Computed values

Calculations on the reaction Ni(CO)4* → Ni(CO)3* + CO* on Ni-terminated δ-Ni2Si(100) (axes b < a < c) with harmonic transition-state theory on RPBE//rev-vdW-DF2 (remark: it probably has a faster way to split; no saddle, as the path falls straight to the products) yield a log10(kf/s⁻¹) at 200 °C of 7.7, a log10(kf/s⁻¹) at 300 °C of 8.4, a log10(kf/s⁻¹) at 400 °C of 8.9, a log10 of the backward rate constant in site⁻¹ s⁻¹ at 300 °C and unit coverages of -6.0 and a log10 of the reactive sticking coefficient at 300 °C of -0.5.
Calculations on the reaction Ir(CH2CHCHCH2)(Cp)* → Ir(CH2CHCCH2)(Cp)* + H* on Ir(211) precovered with 7.7 NH per nm² (1.82 nm² cell) with harmonic transition-state theory on rev-vdW-DF2 (remark: this method missed its lab check on clean surfaces' barriers; the barrier may be too high, as the path starts above the reactants' lowest state; may be too fast, as any rise to the separated fragments isn't counted) yield a log10(kf/s⁻¹) at 200 °C of 3.2, a log10(kf/s⁻¹) at 300 °C of 4.9 and a log10(kf/s⁻¹) at 400 °C of 6.1.
Calculations on the reaction Rh(EtCp)(chd)* + H* → Rh(chd)* + EtCpH* on Rh(100) (EtCpH: 1-ethylcyclopentadiene, chd: 1,3-cyclohexadiene) with harmonic transition-state theory on rev-vdW-DF2 (remark: this method missed its lab check on barriers; the path may rise further; only an estimate, as no saddle converged) yield a log10 of the forward rate coefficient in s⁻¹ per surface site at 200 °C, for unit coverages of the reactants of 11.5, a log10 of the forward rate coefficient in s⁻¹ per surface site at 300 °C, for unit coverages of the reactants of 11.8, a log10 of the forward rate coefficient in s⁻¹ per surface site at 400 °C, for unit coverages of the reactants of 12.1 and a log10 of the backward rate constant in site⁻¹ s⁻¹ at 300 °C and unit coverages of -4.4.
With harmonic transition-state theory on optB88-vdW//rev-vdW-DF2, we obtain for the elementary step RuCl2(CO)3* → RuCl(CO)3* + Cl* on CH3-covered Ru(0001) with 3.9 preadsorbed CH3 per nm² (1.02 nm² cell) (remark: the same calculation in rev-vdW-DF2 missed its lab check on clean surfaces' barriers; it may split as it lands; may be too fast, as any rise to the separated fragments isn't counted) a log10(kf/s⁻¹) at 200 °C of 10.9, a log10(kf/s⁻¹) at 300 °C of 11.2 and a log10(kf/s⁻¹) at 400 °C of 11.3.
Calculations on the SiH2I2* → SiHI2* + H* step on Si-terminated NiSi2(111) at a CO precoverage of 7.8 nm⁻² (1.15 nm² cell) with harmonic transition-state theory on r2SCAN+rVV10//rev-vdW-DF2 (remark: the same calculation in rev-vdW-DF2 missed its lab check on clean surfaces' barriers; the surface itself rearranges; the layer rearranges into a lower form than its reference; the layer has a lower arrangement that the search missed; counts from the reactant's rearranged layer; the top may be too high, as its layer is in a higher form than the reactant's; the layer is metastable) yield a log10(kf/s⁻¹) at 200 °C of 1.9, a log10(kf/s⁻¹) at 300 °C of 3.7 and a log10(kf/s⁻¹) at 400 °C of 5.0.
With harmonic transition-state theory on optB88-vdW//rev-vdW-DF2, we obtain for the reaction TiCpCl3* + H* → TiCl3* + CpH* on Si/Ti-terminated C54-TiSi2(131) (axes a < b < c) (remark: the same calculation in rev-vdW-DF2 missed its lab check on barriers; the saddle is only one stage's, and another may be higher; DFT didn't follow the whole path) a log10 of the forward rate coefficient in s⁻¹ per surface site at 200 °C, for unit coverages of the reactants of -4.6, a log10 of the forward rate coefficient in s⁻¹ per surface site at 300 °C, for unit coverages of the reactants of -1.6, a log10 of the forward rate coefficient in s⁻¹ per surface site at 400 °C, for unit coverages of the reactants of 0.5 and a log10 of the backward rate constant in site⁻¹ s⁻¹ at 300 °C and unit coverages of -7.2.
With harmonic transition-state theory on optB88-vdW//rev-vdW-DF2, we obtain for the reaction Ir(PF3)* → Ir* + PF3* on Si-terminated IrSi(011) (axes b < a < c) precovered with 10.2 P per nm² (1.57 nm² cell) (remark: the same calculation in rev-vdW-DF2 missed its lab check on clean surfaces' barriers) a log10(kf/s⁻¹) at 200 °C of -2.8, a log10(kf/s⁻¹) at 300 °C of 0.1 and a log10(kf/s⁻¹) at 400 °C of 2.2.
With harmonic transition-state theory on r2SCAN+rVV10//rev-vdW-DF2, we obtain for loss of one H atom from adsorbed SiH2Br to the surface, forming SiHBr* and H*, on Si-terminated Mo5Si3(110) (remark: the same calculation in rev-vdW-DF2 missed its lab check on barriers) a log10(kf/s⁻¹) at 200 °C of 5.2, a log10(kf/s⁻¹) at 300 °C of 6.6, a log10(kf/s⁻¹) at 400 °C of 7.7 and a log10 of the backward rate constant in site⁻¹ s⁻¹ at 300 °C and unit coverages of 5.5.
Calculations on the reaction Ni(Me-amd)2* → Ni(Me-amd)* + Me-amd* on Ni/Si-terminated NiSi(111) precovered with 1.3 Me-amd per nm² (1.54 nm² cell, Me-amd: N,N'-dimethylacetamidinate) with harmonic transition-state theory on rev-vdW-DF2 (remark: this method missed its lab check on clean surfaces' barriers; the surface itself rearranges; may be too fast, as any rise to the separated fragments isn't counted) yield a log10(kf/s⁻¹) at 200 °C of 7.9, a log10(kf/s⁻¹) at 300 °C of 8.9, a log10(kf/s⁻¹) at 400 °C of 9.6 and a log10 γ (reaction probability per gas-phase collision with the surface, no blocking by the layer, 300 °C) of 0.0.
With harmonic transition-state theory on RPBE//rev-vdW-DF2, we obtain for AlHI2* → AlI2* + H* on η2-CuAl(001) (Al/Cu-terminated, axis convention b < c < a) a log10(kf/s⁻¹) at 200 °C of 5.9, a log10(kf/s⁻¹) at 300 °C of 7.2, a log10(kf/s⁻¹) at 400 °C of 8.2, a log10 of the backward rate constant in site⁻¹ s⁻¹ at 300 °C and unit coverages of 8.7 and a log10 of the reactive sticking coefficient at 300 °C of 0.0.
With harmonic transition-state theory on rev-vdW-DF2, we obtain for the elementary step *SiF3CH3 → *SiF2CH3 + *F on tetragonal-phase MoSi2(110) with mixed Mo/Si termination (remark: this method missed its lab check on barriers; DFT didn't follow the whole path) a log10(kf/s⁻¹) at 200 °C of 5.6, a log10(kf/s⁻¹) at 300 °C of 6.8, a log10(kf/s⁻¹) at 400 °C of 7.6, a log10 of the backward rate constant in site⁻¹ s⁻¹ at 300 °C and unit coverages of 6.2 and a log10 of the reactive sticking coefficient at 300 °C of -5.8.
Calculations on MoOCl3* dissociation to MoOCl2* + Cl* on H/Mo(110) with 10.7 H atoms/nm² (1.12 nm² cell) with harmonic transition-state theory on optB88-vdW//rev-vdW-DF2 (remark: the same calculation in rev-vdW-DF2 missed its lab check on clean surfaces' barriers; it may split as it lands; the barrier may be too low, as DFT didn't follow the whole path; may be too fast, as any rise to the separated fragments isn't counted) yield a log10(kf/s⁻¹) at 200 °C of 10.4, a log10(kf/s⁻¹) at 300 °C of 10.8 and a log10(kf/s⁻¹) at 400 °C of 11.1.
Calculations on the reaction cyclo[CH(SiCl3)CHCHCHCH]* → cyclo[CH(SiCl2)CHCHCHCH]* + Cl* on Si-terminated HfSi(210) (axes b < c < a) with harmonic transition-state theory on optB88-vdW//rev-vdW-DF2 (remark: the same calculation in rev-vdW-DF2 missed its lab check on barriers) yield a log10(kf/s⁻¹) at 200 °C of 7.4, a log10(kf/s⁻¹) at 300 °C of 8.1, a log10(kf/s⁻¹) at 400 °C of 8.6, a log10 of the backward rate constant in site⁻¹ s⁻¹ at 300 °C and unit coverages of -10.4 and a log10 of the reactive sticking coefficient at 300 °C of 0.0.
Calculations on Cu(acac)2* → Cu(CH3C(O)CHC(CH2)O)(acac)* + H* on θ-CuAl2(001)-Al/CH3CH(CH2)CH3 (1.6 CH3CH(CH2)CH3 per nm²) (1.83 nm² cell, acac: acetylacetonate) with harmonic transition-state theory on RPBE//rev-vdW-DF2 (remark: the surface itself rearranges; a bond is so stretched that an adsorbate may be little more than its pieces; the layer rearranges into a lower form than its reference; an adsorbed state may be short-lived; it may split as it lands; counts from the reactant's rearranged layer; may be too fast, as any rise to the separated fragments isn't counted) yield a log10(kf/s⁻¹) at 200 °C of 0.9, a log10(kf/s⁻¹) at 300 °C of 2.9 and a log10(kf/s⁻¹) at 400 °C of 4.2.
Calculations on the step in which adsorbed RuCl2(CO)3 and adsorbed AlH2 react to give adsorbed RuCl(CO)3 and adsorbed AlH2Cl on Al/Ru-terminated RuAl(110) with harmonic transition-state theory on RPBE//rev-vdW-DF2 yield a log10 of the forward rate coefficient in s⁻¹ per surface site at 200 °C, for unit coverages of the reactants of 5.6, a log10 of the forward rate coefficient in s⁻¹ per surface site at 300 °C, for unit coverages of the reactants of 6.9, a log10 of the forward rate coefficient in s⁻¹ per surface site at 400 °C, for unit coverages of the reactants of 7.9 and a log10 of the backward rate constant in site⁻¹ s⁻¹ at 300 °C and unit coverages of -6.7.
With harmonic transition-state theory on optB88-vdW//rev-vdW-DF2, we obtain for the AlCl3* → AlCl2* + Cl* step on Al-terminated Al3Ta(110) at a N(CH3)2 precoverage of 3.6 nm⁻² (1.4 nm² cell) (remark: the same calculation in rev-vdW-DF2 missed its lab check on clean surfaces' barriers; no saddle, and the path may rise further; may be too fast, as any rise to the separated fragments isn't counted) a log10(kf/s⁻¹) at 200 °C of 2.7, a log10(kf/s⁻¹) at 300 °C of 4.4, a log10(kf/s⁻¹) at 400 °C of 5.6 and a log10 γ (reaction probability per gas-phase collision with the surface, no blocking by the layer, 300 °C) of 0.0.
Calculations on the reaction Ni(iPr-dad)2* → Ni(iPr-dad)* + iPr-dad* on Al/Ni-terminated NiAl(110) precovered with 12.2 Al per nm² (1.64 nm² cell, iPr-dad: 1,4-diisopropyl-1,4-diazabutadiene) with harmonic transition-state theory on optB88-vdW//rev-vdW-DF2 (remark: the same calculation in rev-vdW-DF2 missed its lab check on clean surfaces' barriers; the barrier may be too high, as the path starts above the reactants' lowest state; no saddle was found on the path; may be too fast, as any rise to the separated fragments isn't counted) yield a log10(kf/s⁻¹) at 200 °C of -2.8, a log10(kf/s⁻¹) at 300 °C of 0.1, a log10(kf/s⁻¹) at 400 °C of 2.2 and a log10 of the reactive sticking coefficient at 300 °C of -6.6.
With harmonic transition-state theory on optB88-vdW//rev-vdW-DF2, we obtain for the reaction C2H4* → 2 CH2* on Al-terminated D023-ZrAl3(110) (remark: the same calculation in rev-vdW-DF2 missed its lab check on barriers) a log10(kf/s⁻¹) at 200 °C of -4.2, a log10(kf/s⁻¹) at 300 °C of -1.1, a log10(kf/s⁻¹) at 400 °C of 1.1, a log10 of the backward rate constant in site⁻¹ s⁻¹ at 300 °C and unit coverages of -7.1 and a log10 of the reactive sticking coefficient at 300 °C of -8.6.
Calculations on the surface reaction SiH2I2_ad → SiH2I_ad + I_ad on Si-terminated Mo3Si(110) in the presence of 14.8 coadsorbed F per nm² (1.35 nm² cell) with harmonic transition-state theory on optB88-vdW//rev-vdW-DF2 (remark: the same calculation in rev-vdW-DF2 missed its lab check on clean surfaces' barriers; the surface itself rearranges; the layer rearranges into a lower form than its reference; an adsorbed state may be short-lived; it may split as it lands; the layer has a lower arrangement that the search missed; counts from the reactant's rearranged layer; the top may be too high, as its layer is in a higher form than the reactant's; may include a further rebuilding of the surface; only an estimate, as no saddle converged) yield a log10(kf/s⁻¹) at 200 °C of -15.4, a log10(kf/s⁻¹) at 300 °C of -10.7 and a log10(kf/s⁻¹) at 400 °C of -7.4.
Calculations on the reaction AlH2(iPr-amd)* → AlH(iPr-amd)* + H* on Al-terminated Ni2Al3(10-11) (iPr-amd: N,N'-diisopropylacetamidinate) with harmonic transition-state theory on optB88-vdW//rev-vdW-DF2 (remark: the same calculation in rev-vdW-DF2 missed its lab check on barriers) yield a log10(kf/s⁻¹) at 200 °C of 9.5, a log10(kf/s⁻¹) at 300 °C of 10.5, a log10(kf/s⁻¹) at 400 °C of 11.2, a log10 of the backward rate constant in site⁻¹ s⁻¹ at 300 °C and unit coverages of 5.6 and a log10 of the reactive sticking coefficient at 300 °C of 0.0.
With harmonic transition-state theory on RPBE//rev-vdW-DF2, we obtain for the reaction Nb(CH3)3Cl2* → Nb(CH3)3Cl* + Cl* on Si-terminated NbSi2(10-12) precovered with 6.5 CH3 per nm² (1.53 nm² cell) (remark: the surface itself rearranges; the barrier may be far too high, as the path may not begin at the reactant's lowest pose; the layer rearranges into a higher form than its reference, and a lower one may exist; may include a further rebuilding of the surface; no saddle was found on the path; may be too fast, as any rise to the separated fragments isn't counted; the reactant is unbound in this method, so this means little) a log10(kf/s⁻¹) at 200 °C of -33.0, a log10(kf/s⁻¹) at 300 °C of -25.6 and a log10(kf/s⁻¹) at 400 °C of -20.4.
With harmonic transition-state theory on optB88-vdW//rev-vdW-DF2, we obtain for the reaction Hf(CpH)(NH2)CpCl* → Hf(CpH)(NH2)(Cp)* + Cl* on Hf/N-terminated HfN(100) (remark: the same calculation in rev-vdW-DF2 missed its lab check on barriers) a log10(kf/s⁻¹) at 200 °C of 10.0, a log10(kf/s⁻¹) at 300 °C of 10.6, a log10(kf/s⁻¹) at 400 °C of 10.9 and a log10 of the backward rate constant in site⁻¹ s⁻¹ at 300 °C and unit coverages of 9.7.
With harmonic transition-state theory on rev-vdW-DF2, we obtain for the reaction ScCp3* → Sc(cyclo[CCHCHCHCH])Cp2* + H* on Al/Sc-terminated Al3Sc(111) precovered with 3.4 C2H5 per nm² (2.03 nm² cell) (remark: this method missed its lab check on clean surfaces' barriers; the layer rearranges into a higher form than its reference, and a lower one may exist; the surface itself rearranges; may be too fast, as any rise to the separated fragments isn't counted) a log10(kf/s⁻¹) at 200 °C of 4.4, a log10(kf/s⁻¹) at 300 °C of 5.9 and a log10(kf/s⁻¹) at 400 °C of 7.0.
With harmonic transition-state theory on optB88-vdW//rev-vdW-DF2, we obtain for the reaction Zn(C2H5)2* + WCl5* → Zn(C2H5)2Cl* + WCl4* on W(110) (remark: the same calculation in rev-vdW-DF2 missed its lab check on barriers; only an estimate, as no saddle converged) a log10 of the forward rate coefficient in s⁻¹ per surface site at 200 °C, for unit coverages of the reactants of 6.1, a log10 of the forward rate coefficient in s⁻¹ per surface site at 300 °C, for unit coverages of the reactants of 7.5 and a log10 of the forward rate coefficient in s⁻¹ per surface site at 400 °C, for unit coverages of the reactants of 8.5.